Compound & Case & Method & Remark & Result \\
\hline
Hf(MeCp)2(NH3) adsorbed on Hf/N-terminated HfN(100) & - & r2SCAN+rVV10//rev-vdW-DF2 & the same calculation in rev-vdW-DF2 missed its lab check; some starts fell apart, so it may be short-lived & formation energy (reference phases: Hf(s), CH₄(g), NH₃(g), H₂(g)) 10.97 eV \\
O adatom on Si-precovered (15.6 per nm²), Si-terminated NiSi₂(111) & 1.15 nm² of surface per periodic cell & r2SCAN+rVV10//rev-vdW-DF2 & the same calculation in rev-vdW-DF2 missed its lab check on clean surfaces & energy of formation from H₂O(g) and H₂(g) -0.74 eV; change in E_ads with respect to the pristine surface (positive = less strongly bound) -0.73 eV \\
Si_Ga substitutional defect near the SiO₂/GaN interface, polar-face model & 3.3 Å into the GaN from interface 1, the Ga face, (0001), of GaN against SiO2, at a site bonded to 4 N, Fermi level at the VBM of GaN, against Si and α-Ga & r2SCAN & one site in one model; not checked against measurements & ΔE_f, charge state +1 -2.54 eV; ΔE_f, charge state 0 -0.30 eV; ΔE_f, charge state -1 2.68 eV \\
Al vacancy close to the SiO₂/Al₀.₂₅Ga₀.₇₅N interface for the two polar orientations of Al₀.₂₅Ga₀.₇₅N & 5.9 Å into the Al0.25Ga0.75N from interface 1, the metal face, (0001), of Al0.25Ga0.75N against SiO2, at a site bonded to 4 N, Fermi level at the VBM of Al0.25Ga0.75N, against fcc Al & HSE06 & one site in one model; the defect moves or rebonds away from this site; not converged with the cell's size; a hybrid's energy for a metal is a doubtful reference; not checked against measurements & ΔE_f, charge state +2 7.53 eV \\
Ti(CH3NCH2)(N(CH3)2) adsorbed on Al-terminated Al3Ti(110) precovered with 8.6 C per nm² & 1.4 nm² of surface per periodic cell & RPBE//rev-vdW-DF2 & the same calculation in rev-vdW-DF2 missed its lab check on clean surfaces; the surface itself rearranges; the layer rearranges into a higher form than its reference, and a lower one may exist; the layer has a lower arrangement that the search missed; may include a further rebuilding of the surface & formation energy (reference phases: Ti(s), CH₄(g), NH₃(g), H₂(g)) 2.56 eV \\
silicon vacancy close to the Si(001)/Si₄O₅N₂ interface & site coordinated to 4 Si in the Si layer, 5.1 Å from interface 1, Fermi level at the top of the Si valence band, with respect to elemental Si & HISS & one site in one model; a nearby site is lower; a lower state of another sort isn't counted; not checked against measurements & ΔE_f, charge state 0 2.99 eV \\
OH adsorbed on Mo(321) precovered with 10.8 F per nm² & 1.11 nm² cell & rev-vdW-DF2 & this method missed its lab check on clean surfaces & energy of formation from H₂O(g) and H₂(g) -1.01 eV; change in E_ads with respect to the pristine surface (positive = less strongly bound) 0.80 eV \\
Cl-precovered Ir(111) (7.8 Cl per nm²) with adsorbed OH & 1.03 nm² of surface per periodic cell & optB88-vdW//rev-vdW-DF2 & the same calculation in rev-vdW-DF2 missed its lab check on clean surfaces; the layer rearranges into a higher form than its reference, and a lower one may exist; the search may have missed a lower arrangement of the layer & energy of formation from H₂O(g) and H₂(g) 0.42 eV; change in E_ads with respect to the pristine surface (positive = less strongly bound) 0.24 eV \\
interstitial H in the near-interface region of a pseudomorphic Al₀.₅Ga₀.₅N/GaN(0001) heterostructure & 2.7 Å into the GaN from interface 1, the Ga face, (0001), of GaN against Al0.5Ga0.5N, bonded to 1 N at charge +1, bonded to 3 Ga at charge -1, Fermi level at the VBM of GaN, against H2 molecules & HSE06 & one site in one model; not checked against measurements & ΔE_f, charge state 0 3.02 eV; ΔE_f, charge state -1 5.04 eV \\
chlorine substituting for oxygen in amorphous indium zinc oxide with In:Zn = 1:5 & former O site (4 × Zn, originally 1.96, 1.99, 2.01, 2.09 Å), E_F at CB edge, vs. 1/2 Cl₂ and 1/2 O₂ & HISS & a learned potential made the glass; not checked against measurements; one site in one model & ΔE_f (charge +1) 1.33 eV \\
an O vacancy near the interface of Al2O3 on In-terminated InP(001) & 5.8 Å into the amorphous Al2O3 from interface 1, the upper cation-terminated (001) face of InP against Al2O3, at a site bonded to 3 Al, Fermi level at the VBM of InP, against O2 molecules & r2SCAN & one site in one model; a nearby site is lower; a lower state of another sort isn't counted; not converged with the cell's size; a lower structure may be missing; not checked against measurements & ΔE_f, charge state +2 3.10 eV \\
O interstitial in 4:1:1 (In:Ga:Zn) amorphous In-Ga-Zn oxide & at a site where it rests at charge 0 as a peroxide ion, with O bonded to Ga at 2.00 Å, In at 2.26 Å, Zn at 2.30 Å, and O bonded to Zn at 1.99 Å, Ga at 2.03 Å, In at 2.28 Å, Fermi level at the conduction band minimum, against ½O2 & HISS & a learned potential made the glass; not checked against measurements, and a related check on crystals missed; one site in one model; includes a lasting rearrangement of the glass & ΔE_f (charge 0) 1.05 eV; ΔE_f (charge -2) -2.10 eV \\
surface-bound Ni(CH₃)Cl on aluminum-terminated Ni₂Al₃(10-11) & - & RPBE//rev-vdW-DF2 & the same calculation in rev-vdW-DF2 missed its lab check & formation energy (reference phases: Ni(s), CH₄(g), HCl(g), H₂(g)) -1.57 eV \\
interstitial O in the SiO₂/Si(110) interface region & 3.2 Å into the amorphous SiO2 from interface 1, bonded to 2 Si at charge 0, bonded to 1 H + 1 Si at charge -2, Fermi level at the VBM of Si, against O2 molecules & HSE06 & one site in one model; its rebonding leaves an atom further out short of a bond; not checked against measurements & ΔE_f, charge state -1 -0.33 eV \\
adsorbed NH₂ on chd-precovered (1.2 nm⁻²) Ru(10-15) & 1.69 nm² cell, chd: 1,3-cyclohexadiene & RPBE//rev-vdW-DF2 & the same calculation in rev-vdW-DF2 missed its lab check on clean surfaces & energy of formation from NH₃(g) and H₂(g) -0.63 eV \\
cyclo[CCCCHCHCH] adsorbed on Si-terminated tetragonal WSi2(112) precovered with 14.5 Si per nm² & 1.24 nm² of surface per periodic cell & r2SCAN+rVV10//rev-vdW-DF2 & the same calculation in rev-vdW-DF2 missed its lab check on clean surfaces; the surface itself rearranges; the layer rearranges into a lower form than its reference; the search may have missed a lower arrangement of the layer & energy of formation from CH₄(g) and H₂(g) 7.29 eV; change in E_ads with respect to the pristine surface (positive = less strongly bound) -0.27 eV \\